Simulation summary

| Compound | Space group | Theory | Volume [Å³/atom] |
|---|---|---|---|
| TaS2H | R3m, rhombohedral | r2SCAN+D3(BJ) | 15 |